Compound & Symmetry & System & Functional & Result \\
\hline
Ru$_{5}$CuAl$_{6}$ & Immm & N$_{\mathrm{i}}^{0}$ center, 24-atom cell & DFT (r2SCAN) & DOS within ~0.4 eV of E$_{F}$ 0.338 states/eV per atom \\
Ba$_{2}$Al$_{4}$Si$_{3}$Ge & P$\bar{4}$m2 & - & hybrid DFT (HSE06) & DOS within ~0.4 eV of E$_{F}$ 0.271 states/eV per atom \\
Y4AsSe3 & Cmmm & Te substituting for Se (site 1 of 2), 1 in 12 & DFT-PBEsol & DOS within ~0.4 eV of E$_{F}$ 0.405 states/eV per atom \\
Pd2Pt2Ni4Si3Ge & Pm & - & DFT (r2SCAN) & DOS within ~0.4 eV of E$_{F}$ 0.199 states/eV per atom; E$_{mix}$ (ref. PdPtNi$_{2}$Ge$_{2}$ and PdPtNi$_{2}$Si$_{2}$, both P21/m) 0.855 meV atom⁻¹ \\
YPtSi2 & P21/m & neutral Si vacancy (4-fold site), 32-atom cell & r2SCAN+SOC & DOS within ~0.4 eV of E$_{F}$ 0.359 states/eV per atom \\
Sc$_{3}$Ru$_{2}$In$_{3}$ & P31m & - & hybrid DFT (HSE06) & DOS within ~0.4 eV of E$_{F}$ 0.529 states/eV per atom \\
MgFeNi2C & P4/mmm, No. 123 & - & DFT (r2SCAN) & DOS within ~0.4 eV of E$_{F}$ 0.572 states/eV per atom; near-E$_{F}$ spin polarization 0.94 %; largest local spin magnetic moment μ$_{spin}$ 2.390 Bohr magnetons \\
Zr$_{3}$Pd$_{12}$In & P4/mmm & V$_{\mathrm{Zr}}^{0}$ center (site 2 of 2), 32-atom cell & SG4 & DOS within ~0.4 eV of E$_{F}$ 0.583 states/eV per atom \\
Zr4AuAs & P4/mcc & Sc substituting for Zr, 1 in 16 & GAM & DOS within ~0.4 eV of E$_{F}$ 0.857 states/eV per atom \\
CaFe2SiP & I4mm & neutral Si-on-Fe antisite, 25-atom cell & hybrid DFT (HSE06) & DOS within ~0.4 eV of E$_{F}$ 0.437 states/eV per atom \\
Sc8Se3S4 & C2/m & - & DFT (LDA) & DOS within ~0.4 eV of E$_{F}$ 0.550 states/eV per atom \\
Nb$_{12}$Pd$_{3}$In & Pmmm & - & HISS & DOS within ~0.4 eV of E$_{F}$ 0.796 states/eV per atom \\
Zr$_{2}$TiSe$_{3}$Te$_{3}$ & Cm & Bi$_{\mathrm{Se}}$ center (next to 3 Zr), 1 in 9 & HSE06+D3(BJ) & DOS within ~0.4 eV of E$_{F}$ 0.221 states/eV per atom \\
Hf$_{6}$C$_{5}$ & R$\bar{3}$m & V$_{\mathrm{C}}^{0}$ center (3-fold site), 33-atom cell & hybrid DFT (HSE06) & DOS within ~0.4 eV of E$_{F}$ 0.353 states/eV per atom \\
Y$_{6}$CoSb$_{2}$ & P$\bar{6}$2m & - & DFT (r2SCAN) & DOS within ~0.4 eV of E$_{F}$ 1.089 states/eV per atom \\
YCu$_{3}$Al$_{2}$ & P6/mmm & N$_{\mathrm{i}}^{0}$ center, 36-atom cell & hybrid DFT (HSE06) & DOS within ~0.4 eV of E$_{F}$ 0.336 states/eV per atom \\